Ba₂O₆SrW (R-3, #148) was studied in r²SCAN (remark: doubtful), where its harmonic average of the effective mass of holes over crystal directions equals 3.112 m_e.
Within GGA-PBEsol, Mg₄S₂SeTe (R3m, #160) is found to have a harmonic average of the effective mass of holes over crystal directions of 0.458 m_e.
Within GGA-PBEsol, shcherbinaite (vanadia) (-0.5% biaxial strain parallel to (100)) is found to have a harmonic average of the effective mass of holes over crystal directions of 2.797 m_e, a strain energy per atom of 0.313 meV per atom and an average of the two in-plane principal stresses (tension taken as positive) of -0.589 GPa.
Within r²SCAN, tetragonal perovskite O₃PbV (+0.75% biaxial strain parallel to (001)) (remark: doubtful) is found to have a harmonic average of the effective mass of holes over crystal directions of 7.122 m_e.
Within GLLB-SC, S₂SnZn (P-6m2, #187) (external pressure of 1 GPa) is found to have a harmonic average of the effective mass of holes over crystal directions of 0.539 m_e.
Within optB88-vdW, AlGaO₆Sc₂ (Cm, #8) (+1.2% biaxial strain parallel to (010)) (remark: doubtful) is found to have a harmonic average of the effective mass of holes over crystal directions of 2.761 m_e.
SnGe3Se4 (Pm) (+2.25% shear strain between [010] and [001]) was studied in DFT-LDA, where its harmonic average of the effective mass of holes over crystal directions equals 0.348 m_e, its strain energy per atom equals 0.491 meV per atom and its shear stress equals 0.308 GPa.
Within r²SCAN, TaN (tantalum(III) nitride) (I4₁md, #109) (+2% biaxial strain parallel to (001)) is found to have a harmonic average of the effective mass of holes over crystal directions of 0.202 m_e, a strain energy per atom of 22.32 meV per atom and an average of the two in-plane principal stresses (tension taken as positive) of 15.97 GPa.